DFT results

Q: What does HISS give for Ga3In2P3TeSe2 (Pmm2)?
A: The energy relative to the composition-weighted average of In2Ga3P3Se3 and In2Ga3P3Te3 in their Pmm2 forms is -8.823 meV/atom.